With OFR2, we obtain for SrCuZn2In [Imm2] a N(E) within ~0.2 eV of E_F of 0.526 states/eV per atom.

Calculations on B3AlP2As2 [R3m] with DFT-LDA yield a N(E) within ~0.2 eV of E_F of 0.145 states/eV per atom.

With r2SCAN-L, we obtain for Hf2GaO [P63/mmc] a N(E) within ~0.2 eV of E_F of 0.588 states/eV per atom.

Calculations on Hf2Ir [I4/mcm] with DFT-LDA yield a N(E) within ~0.2 eV of E_F of 0.922 states/eV per atom.

With r2SCAN meta-GGA, we obtain for CaLiSb [I4/mmm] a N(E) within ~0.2 eV of E_F of 0.145 states/eV per atom.

Calculations on CaAlF6 [Fm-3m] (-0.75% [111] uniaxial strain) with HSE06 hybrid DFT (remark: doubtful: the cells may be in different spin or electronic states, so their differences needn't come from the stated change) yield a N(E) within ~0.2 eV of E_F of 0.720 states/eV per atom, an E_strain of -4.182 meV per atom and a uniaxial stress (tension positive) of -0.220 GPa.

With HISS, we obtain for Y2Co2CSi2 [C2/m] (1.5 GPa) a N(E) within ~0.2 eV of E_F of 0.343 states/eV per atom.

With DFT-LDA, we obtain for LaZnSi [P-6m2] (+3% biaxial strain in the (0001) plane) a N(E) within ~0.2 eV of E_F of 0.873 states/eV per atom, a mean magnitude of the group velocity on the Fermi surface of 2.810 10⁵ m/s, an E_strain of 21.60 meV per atom and an average in-plane stress (tensile positive) of 5.295 GPa.